Wulff shape of non-polar orthorhombic (Pbcn) HfO2, bare, built from the faces (001), (010), (011), (100), (101), (110), (111); r²SCAN+rVV10 (remark: not checked against measurements); area share of the (110) faces: 14 %; area share of the (111) faces: 60 %; area share of the (100) faces: 0.0 %; area share of the (001) faces: 7 %; area share of the (010) faces: 12 %; area share of the (011) faces: 3 %
SiH3(NMe2) adsorbed on Si0.5Ge0.5(100)-(2×1), with one H on each dimer atom, undissociated, 0.82 molecules/nm²; rev-vdW-DF2//r²SCAN+rVV10 (remark: not checked against measurements; one random arrangement of the alloy); adsorption energy, defined as E(adsorbate/surface) − E(surface) − E(free adsorbate): -0.36 eV